First-principles data

## orthorhombic BaNb2Te4 [#57]
HSE06 hybrid DFT results
net magnetization: 0.00 μB per atom

## CsMg5ZnAl5Te14 [P1]
r2SCAN meta-GGA results
net magnetization: 0.00 μB per atom

## orthorhombic caesium phosphate (Cs3PO4) [#62]
r2SCAN meta-GGA results
net magnetization: 0.00 μB per atom

## cubic S4Sc3Zr [#221]
r2SCAN meta-GGA results
net magnetization: 0.00 μB per atom